{"compound": "CdZnS2", "space_group": "R3m", "method": "r²SCAN", "calculated smallest direct gap [eV]": 1.818}